Simulation summary

| Formula | Symmetry | Theory | Volume [Å³ per atom] |
|---|---|---|---|
| IrRhBa2N2 | #123 | DFT (r2SCAN) | 21.5 |